Simulation summary

PBEsol predicts that the (001) surface plane of CoCu in P2/m, monoclinic (6.1 Å film) has a surface formation energy of 2.05 J m⁻². LDA predicts that the (0001) surface plane of ilmenite-type MgGeO3 (18.6 Å film) (remark: doubtful: it includes the strain energy of another functional's geometry) has a surface formation energy of 1.31 J m⁻². PBEsol predicts that the (010) surface of TiIrO4 in Cmmm (6.5 Å film) has a surface formation energy of 0.93 J m⁻². PBEsol gives the (11-20) surface of InGaPSb in P3m1 (6.3 Å film) a surface formation energy of 0.35 J m⁻². PBEsol gives the (001) surface plane of ordered Rb0.5Li0.5F in C2/c, monoclinic (3.9 Å film) a surface formation energy of 0.40 J m⁻². MACE-MPA-0 (machine-learned potential) predicts that the (110) surface plane of LuReNiAl in F-43m, cubic (4.4 Å film) has a surface formation energy of 1.04 J m⁻². PET-OMat-S (machine-learned potential) predicts that the (100) surface plane of LaSH in P4/nmm, tetragonal (12.2 Å film) has a surface formation energy of 0.93 J m⁻². MACE-MPA-0+D3(BJ) (machine-learned potential) predicts that the (11-20) surface plane of ordered Cd0.5Zn0.5O in R3m, rhombohedral (10.0 Å film) has a surface formation energy of 0.88 J m⁻². PBEsol gives the (100) surface plane of cubic GeTe (6.0 Å film) (remark: doubtful: the cells may differ in a second way, such as a distortion that only some of them made, so their differences needn't come from the stated change) a surface formation energy of 0.19 J m⁻². PET-OMAD-S (machine-learned potential) gives the (100) surface plane of SrPd2Ge2 in I4/mmm, tetragonal (6.6 Å film) a surface formation energy of 0.92 J m⁻². PBE gives the (100) surface plane of ordered NiGe0.5Si0.5 in Pmn21, orthorhombic (8.5 Å film) a surface formation energy of 1.60 J m⁻². WC gives the (0001) surface of In in P63/mmc (13.6 Å film) (remark: doubtful: it includes the strain energy of another functional's geometry) a surface formation energy of 0.45 J m⁻². Measurements on In (phase not stated) find a mean surface energy of 0.674 J/m² (high temperature, printed temperature unit doubtful). PW91 predicts that the (11-20) surface plane of ordered Zr0.5Ti0.5N in P-6m2, hexagonal (6.1 Å film) (remark: doubtful: it includes the strain energy of another functional's geometry) has a surface formation energy of 2.63 J m⁻². PET-OMat-S (machine-learned potential) predicts that the (0001) surface plane of LiAg2 in P-3m1, trigonal (20.6 Å film) has a surface formation energy of 0.53 J m⁻². WC gives the (001) surface plane of MgO (10.5 Å film) (remark: doubtful: it includes the strain energy of another functional's geometry) a surface formation energy of 0.97 J m⁻². Measurements on it find a surface energy of 1.15 J/m² (single crystal, (001) face, 298 K, in air, cleavage). r2SCAN gives the (001) surface plane of Au2AgSn in Cmcm, orthorhombic (7.4 Å film) (remark: doubtful: it includes the strain energy of another functional's geometry) a surface formation energy of 0.56 J m⁻². PBEsol predicts that the (010) surface plane of Ga2Al3NP4 in Cm, monoclinic (7.4 Å film) has a surface formation energy of 0.88 J m⁻². PBEsol gives the (0001) surface of Co2AlSi2 in P-3m1 (9.3 Å film) (remark: doubtful: it includes the strain energy of another functional's geometry) a surface formation energy of 1.85 J m⁻². PBEsol gives the (110) surface plane of Mo2CoNi in Pmmm, orthorhombic (6.5 Å film) (remark: doubtful: it includes the strain energy of another functional's geometry) a surface formation energy of 2.84 J m⁻². PBE+D4 predicts that the (010) surface plane of BaS2 in C2/c, monoclinic (9.6 Å film) (remark: doubtful: it includes the strain energy of another functional's geometry) has a surface formation energy of 0.66 J m⁻². PBE predicts that the (010) surface plane of VNbO4 in P21/c, monoclinic (9.4 Å film) (remark: doubtful: it includes the strain energy of another functional's geometry) has a surface formation energy of 0.87 J m⁻². PBE gives the (010) surface plane of MoW5 in Cmmm, orthorhombic (13.5 Å film) a surface formation energy of 3.24 J m⁻². WC gives the (010) surface of NbWMo2 in Cmm2 (6.8 Å film) (remark: doubtful: it includes the strain energy of another functional's geometry) a surface formation energy of 3.27 J m⁻². SevenNet-0 (machine-learned potential) predicts that the (100) surface plane of alpha-CdSO4 in Pmn21, orthorhombic (13.0 Å film) has a surface formation energy of 0.30 J m⁻². PBE gives the (010) surface plane of orthorhombic PtSi in Pnma, orthorhombic (5.4 Å film) a surface formation energy of 1.39 J m⁻². PBE predicts that the (100) surface plane of NbMo2 in Fmmm, orthorhombic (4.8 Å film) has a surface formation energy of 3.05 J m⁻². r2SCAN predicts that the (100) surface plane of ordered CdS0.6Se0.4 in I-4m2, tetragonal (6.3 Å film) has a surface formation energy of 0.45 J m⁻². MACE-MPA-0 (machine-learned potential) predicts that the (101) surface of tetragonal TlInSe2 in I4/mcm (5.2 Å film) has a surface formation energy of 0.14 J m⁻². WC gives the (11-20) surface of InGa2As3 in P3m1 (8.4 Å film) (remark: doubtful: it includes the strain energy of another functional's geometry) a surface formation energy of 0.59 J m⁻². PBEsol predicts that the (11-20) surface plane of layered hexagonal AlN in P63/mmc, hexagonal (13.2 Å film) has a surface formation energy of 2.15 J m⁻². MEAM (force field) predicts that the (001) surface of CoPd in C2/m (17.5 Å film) has a surface formation energy of 2.03 J m⁻². EAM (force field) gives the (110) surface plane of CoNi2Cu in Pmm2, orthorhombic (4.0 Å film) a surface formation energy of 1.75 J m⁻².